First-principles data

crystal & space group & theory & mean distance from Se to its 3 nearest neighbours [Å] \\
\hline
triclinic HgGaAlTe$_3$Se & P1 & r2SCAN meta-GGA & 2.536 \\